Simulation summary

At the HSE06 level, the chlorine–fluorine complex (ClO–FO) in m-zirconium dioxide (charge -1, spin 1/2, on the O site with 3 Zr at a mean 2.09 Å and the O site with 3 Zr at a mean 2.09 Å, about C1 symmetry, nucleus: Zr with 7 O at 2.06 to 2.29 Å, 3.26 Å from the atom with the most spin) (remark: hardly checked against measurements for such a metal; this charge is never the stable one; the orbital term is left out, and may be large; the isotropic part lacks core polarization) shows an axial hyperfine parameter b of ⁹¹Zr (defined by A∥ = a + 2b) of -2.23 MHz.